Computed values

Crystal & Case & Method & Remark & Result \\
\hline
As-site-doped GaAs (F-43m) with 6.9×10²⁰ Si atoms per cm³ (3.12% of that sublattice) & periodically repeated neutral dopants, lattice constants fixed at the undoped r2SCAN values, no SOC & LAK on r2SCAN geometries & not checked against measurements & free-hole count per dopant 1 \\
alpha-Ga$_{2}$O$_{3}$ & niobium incorporated on the gallium sublattice ($\mathrm{Nb_{Ga}}$) & DFT-r2SCAN & - & Bader charge on Nb for defect charge state q = +2 2.89 e \\
gaseous FeH2(CO)2 & name: dicarbonyldihydridoiron & ωB97M-V//ωB97X-D3(BJ) & not checked against measurements; unsure, as CCSD(T) disagrees; spin-contaminated & adiabatic electron affinity (EA_a) 1.43 eV \\
the Σ37 (743)[-111] symmetric tilt grain boundary in CsCl-type RhAl & - & DFT-PBEsol & not checked against measurements; may depend on the cell's size & excess energy of the grain boundary per unit area 1.222 J m-2 \\
vacancy-compensated La-doped HfO$_{2}$ (monoclinic, P21/c) with 18.8% La on cation sites and 4.69% vacancies on O sites & stress-free, Hf$_{26}$La$_{6}$O$_{61}$ SQS supercell, one configuration & DFT-r2SCAN & not checked against measurements & average high-frequency dielectric constant ε$_{∞}$ 4.44 \\
bimolecular gas-phase abstraction step SiH3 + RuCl4 → SiH3Cl + RuCl3 & - & CCSD(T)//ωB97X-D3(BJ) & the same calculation in ωB97M-V missed its lab check on activation energies; a ground state's spin is unsure; its basis overbinds saddles with such heavy atoms, so the barrier is probably too low & transition-state enthalpy relative to the free reactants at 298 K for the quartet pathway -211.1 kJ mol⁻¹ \\
clean Pt(111) & reaction Ru(tmm)(CO)3 → Ru(tmm)(CO)2* + CO* (Ru(tmm)(CO)3 = tricarbonyl(trimethylenemethane)ruthenium) at a full inhibitor layer of trimethoxy(propyl)silane (bound by Si(nPr)(OMe)3 → SiC6H15O3* + ½ H2; 1.8 per nm²), 1.67 nm² periodic slab model & rev-vdW-DF2//r2SCAN+rVV10 & not checked against measurements; the inhibitors move aside, over an unknown barrier & reaction energy to the adsorbed products, relative to the separated reactants -0.38 eV \\
gaseous HfCp2Cl & name: chlorobis(cyclopentadienyl)hafnium & binary-encounter-Bethe (BEB) theory on Hartree-Fock orbitals with an ωB97M-V threshold & not checked against measurements; Hartree-Fock's electronic state may differ from DFT's & electron-impact total ionization cross section (TICS) at 50 eV 27.7 Å²; electron-impact total ionization cross section (TICS) at 70 eV 29.0 Å²; electron-impact total ionization cross section (TICS) at 100 eV 28.0 Å²; electron-impact total ionization cross section (TICS) at 200 eV 22.0 Å²; electron-impact total ionization cross section (TICS) at 500 eV 12.8 Å²; electron-impact total ionization cross section (TICS) at 1000 eV 7.74 Å² \\